First-principles data

We ran RPBE//rev-vdW-DF2 on the decomposition of chemisorbed or physisorbed CHNH to surface-bound HCN and H on Co/Si-terminated CoSi(100) (remark: not checked against measurements) and found that its reaction energy with each species adsorbed separately is 0.59 eV.
We ran RPBE//rev-vdW-DF2 on the reaction Rh(EtCp)(CO)2* → Rh(EtCp)(CO)* + CO* on Rh(111) (remark: this method puts whole depositions too far uphill) and found that its reaction energy with each species adsorbed separately is -0.53 eV.
We ran rev-vdW-DF2 on dissociation of adsorbed SiFI3 into SiI3* and F* on Si-terminated NiSi2(111) (remark: not checked against measurements) and found that its reaction energy with each species adsorbed separately is -1.08 eV.
We ran optB88-vdW//rev-vdW-DF2 on the reaction CCHC(C)O* → CHC* + CCO* on Ru(10-11) (remark: not checked against measurements) and found that its reaction energy with each species adsorbed separately is -0.35 eV.
When the reaction C4H12NOSi* + H* → C4H13NOSi at a full inhibitor layer of bis(dimethylamino)dimethylsilane (bound by SiMe2(NMe2)2 + H* → SiC4H12N* + C2H7N; 2.1 per nm²) on non-crystalline SiO2 with 4.1 surface OH groups per square nanometer (lateral cell area: 1.45 nm²) is calculated with r2SCAN+rVV10 (remark: this method missed its lab check on layers' densities and losses; one patch of a glass that a learned potential made; the slab has a lower form), the reaction energy to the separated products is 2.43 eV.
We ran optB88-vdW//r2SCAN+rVV10 on the reaction [C6H5S]* + HfCl4 → Cl* + [C6H5S]HfCl3 at a full inhibitor layer of benzenethiol (bound by PhSH + OH* → C6H5S* + H2O; 4.2 per nm²), less one molecule per cell, on amorphous HfO2 with 6.7 OH per nm² (1.19 nm² cell) (remark: not checked against measurements; in the adsorbed product the ligand only bridges to the surface; one patch of a glass that a learned potential made) and found that its reaction energy before product desorption, relative to the separated reactants is -0.98 eV.
When the reaction NH2* + O* → NH* + OH* on Al-terminated RuAl(100) is calculated with RPBE//rev-vdW-DF2 (remark: not checked against measurements), the reaction energy with each species adsorbed separately is 0.69 eV.
We ran r2SCAN+rVV10//rev-vdW-DF2 on the reaction CH3CH(CH3)NC(CH3)N* → CH3CH(CH3)NCCH3* + N* on Al-terminated θ-CuAl2(001) (remark: not checked against measurements) and found that its reaction energy with each species adsorbed separately is 0.21 eV.